Within RPBE on rescaled rev-vdW-DF2 geometries, Sn in place of one Mo atom 0.7 Å below the stepped Mo(321) surface (remark: the same calculation in rev-vdW-DF2 missed its lab check on pure metals; run without spin, though it may be magnetic) is found to have an E_f(Sn_Mo) with μ_Sn from solid α-Sn and μ_Mo from solid Mo of -1.31 eV and an energy change on moving the impurity to this site from an equivalent site 4.0 Å below the surface of -2.13 eV.